A15 V3Sb (Pm-3n); GAM; lowest zone-center optical phonon frequency (negative if imaginary): 135.5 cm-1
Na₂PbGeSe₄ (Cm), under biaxial strain of +1.5% in the (010) plane; SevenNet-l3i5 (machine-learned potential); lowest zone-center optical phonon frequency (negative if imaginary): 38.80 cm-1